GGA-PBE gives alpha-Sn(001) (No. 227) (slab thickness 5.0 Å, H-passivated) a CBM depth below vacuum of 3.92 eV.